{"formula": "monoclinic Ag8Bi2Sb", "sg": "C2/m", "case": "lattice parameters set to Ag8Sn2Sb values", "xc": "DFT (PBEsol)", "D(E) averaged from about 0.4 eV below to about 0.4 eV above E_F [states/eV per atom]": 0.294}
{"formula": "tetragonal ZrCrGe", "sg": "I4/mmm", "case": "lattice parameters set to ZrVGe values", "xc": "DFT (PBEsol)", "calculated band gap E_g [eV]": 0.0}
{"formula": "monoclinic Na2ScBiSe2S2", "sg": "P2/m", "xc": "DFT (r2SCAN)", "remark": "doubtful", "m_e* [mₑ]": 0.80}
{"formula": "TiCrP", "sg": "P-62m", "case": "+1.6% biaxial strain in the (0001) plane", "xc": "DFT (r2SCAN)", "D(E) averaged from about 0.2 eV below to about 0.2 eV above E_F [states/eV per atom]": 0.495, "strain energy per atom [meV/atom]": 8.481, "direction-averaged in-plane stress σ_ip (positive for tension) [GPa]": 6.685}
{"formula": "tetragonal ordered ScTe0.5S0.5", "sg": "P4/mmm", "case": "lattice parameters set to Sc2TeSe values", "xc": "DFT (r2SCAN)", "mean nearest-neighbour (NN) spacing [Å]": 2.850, "mean bond length between the S site and its 6 nearest neighbours [Å]": 2.851}
{"formula": "hexagonal NbCu2", "sg": "P6/mmm", "xc": "hybrid DFT (HSE06)", "elastic stiffness constant C13 [GPa]": 79.23, "elastic stiffness constant C33 [GPa]": 404.8, "elastic stiffness constant C44 [GPa]": 60.06, "Poisson's ratio (Voigt–Reuss–Hill average)": 0.278, "longitudinal sound speed in the polycrystalline material [km/s]": 5.697, "transverse sound velocity v_t of the polycrystalline aggregate [km/s]": 3.160}
{"formula": "cubic VF3 (vanadium trifluoride)", "sg": "Pm-3m", "case": "↑↑↓↓ spin order", "xc": "hybrid DFT (HSE06)", "remark": "doubtful: the run may have ended in a false, metastable or unconverged electronic or spin state", "energy relative to the ferromagnetically initialized solution [meV per V atom]": -11.75}
{"formula": "rhombohedral Y4PdAu2Zn", "sg": "R-3m", "case": "+2% [11-20] uniaxial strain", "xc": "DFT (PBEsol)", "atomic volume [Å^3/atom]": 22}